Computed values

formula, case, theory, remark, quadrupole coupling C_Q of ¹⁷O [MHz], field-gradient asymmetry η
low-density amorphous InGaZnO4 (5.24 g/cm³), "O atom (bonded to 1 In, 1 Ga and 2 Zn at 1.85 to 2.11 Å), defect-free, quenched sample 1", DFT (r2SCAN), such values missed their lab check; a learned potential made the glass, 3.03, 0.58